Calculated properties

| compound | symmetry | theory | magnetization M [Bohr magnetons per atom] |
|---|---|---|---|
| RuPd2Co3Si3 | Amm2, no. 38 | DFT (r2SCAN) | 0.4 |